formula; symmetry; case; method; result; measured
Rh (elemental rhodium); Fm-3m; -; GGA-PBEsol; "density of states within about 0.2 eV of the Fermi level 1.283 states/eV per atom; mean Fermi velocity 6.155 10⁵ m/s; shear modulus (Hill average) 171.1 GPa; elastic constant C11 462.5 GPa; elastic constant C12 205.9 GPa; transverse speed of sound in a polycrystal 3.694 km/s"; shear modulus = 150 GPa (298 K), C11 = 413 GPa (single crystal), C12 = 194 GPa (fcc, 300 K), transverse speed of sound = 3470 m/s
IrCu3; I4/mmm; on the lattice of NiCu3; GGA-PBEsol; "density of states within about 0.2 eV of the Fermi level 0.724 states/eV per atom; mean Fermi velocity 2.529 10⁵ m/s; Drude plasma energy (mean over directions) 3.688 eV; Drude plasma energy (in the basal plane) 4.077 eV; Drude plasma energy (along c) 2.753 eV; resistivity times mean free path, ρλ (mean over directions) 12.57 10⁻¹⁶ Ω m²"; -
Ni6SbS2; I4mm; -; optB88-vdW; density of states within about 0.2 eV of the Fermi level 0.870 states/eV per atom; -
Ni5Fe; P-3m1; at p = 6 GPa; GGA-PBEsol; "density of states within about 0.2 eV of the Fermi level 1.350 states/eV per atom; spin polarisation near the Fermi level -73.99 %; largest spin moment on one atom 2.522 μB"; -
Cu2AgCo2; R-3m; (0001) biaxial strain, ε = +2.4%; PW91; "density of states within about 0.2 eV of the Fermi level 0.602 states/eV per atom; spin polarisation near the Fermi level -51.02 %; largest spin moment on one atom 1.709 μB"; -
WTi; Cmmm; +3% [010] uniaxial strain, lateral dimensions fixed; WC; "density of states within about 0.2 eV of the Fermi level 1.351 states/eV per atom; mean Fermi velocity 4.079 10⁵ m/s"; -
Ag2HN; R3m; -; DFT-LDA; "density of states within about 0.2 eV of the Fermi level 0.198 states/eV per atom; mean Fermi velocity 2.074 10⁵ m/s"; -
MoW4V3Zr2; Cmm2; -; rev-vdW-DF2; density of states within about 0.2 eV of the Fermi level 0.978 states/eV per atom; -
Al2CaSi2; P-3m1; -; GGA-PBEsol; density of states within about 0.2 eV of the Fermi level 0.144 states/eV per atom; -
Y2C2IBr; -; sheet, +2% uniaxial strain along a shortest lattice vector, other dimensions held; GGA-PBE; "density of states within about 0.2 eV of the Fermi level 0.306 states/eV per atom; energy relative to the unstrained cell 2.150 meV/atom; uniaxial stress, positive in tension 1.875 N/m"; -
HfZrGe2Si2; C2; -; PW91; density of states within about 0.2 eV of the Fermi level 0.313 states/eV per atom; -
Ni3Pd2Co3; Pm; (001) biaxial strain, ε = +2%; r2SCAN+rVV10; "density of states within about 0.2 eV of the Fermi level 1.044 states/eV per atom; spin polarisation near the Fermi level -72.51 %; largest spin moment on one atom 2.097 μB"; -